We ran HSE06 hybrid DFT on a-InGaZnO4 containing one V_O (cooling rate = 270 K/ps) (simulation cell of 168 atoms, sample ID 6) (remark: a learned potential made the glass; not checked against measurements; the RPA puts such levels lower in energy) and found that its +2/0 transition level depth below the conduction band edge, from the global-minimum site of each charge state is -0.18 eV.
When the N_O defect in a-Ga-Zn-O (Ga/Zn = 2/1) (3-fold O site, pre-defect bonds to Ga of 1.89/1.93/1.96 Å) is calculated with HISS (remark: a learned potential made the glass; not checked against measurements, and a related check on crystals missed; a single hole may be bound too weakly; one site in one model; includes a lasting rearrangement of the glass), the donor level (+/0) below Ec is 1.96 eV, the acceptor level (0/-) below Ec is 2.01 eV, the donor level (+/0) above Ev is 1.74 eV and the acceptor level (0/-) above Ev is 1.69 eV.
When the F_O defect in a-In-Zn-O (In/Zn = 5/1) (3-fold O site, pre-defect bonds to In of 2.06/2.13/2.24 Å) is calculated with HSE06 (relaxed in HSE06) (remark: a learned potential made the glass; not checked against measurements; one site in one model), the transition level (+/-) below Ec is -1.58 eV.
We ran HSE06 (relaxed in HSE06) on an interstitial O2 molecule in amorphous In-Ga oxide (In:Ga = 1:2) (at a site beside a void where it rests at charge 0 as a triplet O2 molecule, with O bonded to no metal, and O bonded to no metal) (remark: a learned potential made the glass; not checked against measurements, and a related check on crystals missed; one site in one model) and found that its acceptor level (0/-) below Ec is 1.17 eV.
We ran DD-PBE0 on molecular O2 trapped interstitially in an amorphous In/Ga/Zn oxide, In:Ga:Zn = 3:2:1 (next to a cavity, relaxed structure at charge 0: triplet O2 bound to Zn through one O at 2.36 Å, second O not metal-bound) (remark: a learned potential made the glass; not checked against measurements, and a related check on crystals missed; one site in one model) and found that its transition level (0/2-) below Ec is 0.92 eV, its acceptor level (0/-) below Ec is 0.96 eV and its double acceptor level (-/2-) below Ec is 0.88 eV.
When the F_O defect in a-Ga-Zn-O (Ga/Zn = 1/1) (O site, d(O–Ga) = 1.92, 1.96 Å and d(O–Zn) = 2.00, 2.21 Å in the pristine structure) is calculated with DD-PBE0 (remark: a learned potential made the glass; not checked against measurements; one site in one model; the ion has left its site, so it's more like an interstitial near a neutral vacancy), the transition level (+/-) below Ec is 0.03 eV.
When interstitial O2 in amorphous In-Zn-O (In:Zn = 1:3) (at a site beside a void where it rests at charge 0 as a triplet O2 molecule, with O bonded to Zn at 2.36 Å, and O bonded to Zn at 2.31 Å) is calculated with HSE06 hybrid DFT (remark: a learned potential made the glass; not checked against measurements, and a related check on crystals missed; one site in one model; includes a lasting rearrangement of the glass), the transition level (0/2-) below Ec is 0.78 eV and the acceptor level (0/-) below Ec is 1.00 eV.
When a-In-Ga-Zn-O (In:Ga:Zn = 3:1:1) containing an O_i defect (site with a peroxide local minimum at q = 0, O–cation distances 2.19 Å (In) and 2.25 Å (In) at one end, 2.05 Å (Zn) and 2.23 Å (In) at the other) is calculated with HSE06 (relaxed in HSE06) (remark: a learned potential made the glass; not checked against measurements, and a related check on crystals missed; the RPA puts such levels lower in energy; one site in one model; includes a lasting rearrangement of the glass), the transition level (0/2-) below Ec is 0.64 eV.